r2SCAN+rVV10 gives orthorhombic Sc2TiO5 (Cmcm) a density of 3.64 g/cm³, an energy above competing phases of 13 meV/atom and a cohesive energy of 7.15 eV/atom.

r²SCAN predicts that hexagonal Re3Pd (P6_3/mmc) has a density of 18.96 g/cm³, an energy above competing phases of -44 meV/atom, a cohesive energy of 6.74 eV/atom and a states at Fermi level of 0.35 per eV per atom.

r2SCAN+rVV10 gives orthorhombic CsCu2Se3 (Cmcm) a density of 5.30 g/cm³, an energy above competing phases of 32 meV/atom, a cohesive energy of 3.40 eV/atom and a states at Fermi level of 0.36 per eV per atom.

r²SCAN gives tetragonal pentatitanium trisilicide (Ti5Si3) (I4/mcm) a density of 4.43 g/cm³, an energy above competing phases of 27 meV/atom, a cohesive energy of 5.45 eV/atom and a states at Fermi level of 0.58 per eV per atom. Experiment gives Ti5Si3 (P63/mcm) a density of 4.315 g/cm³ (X-ray).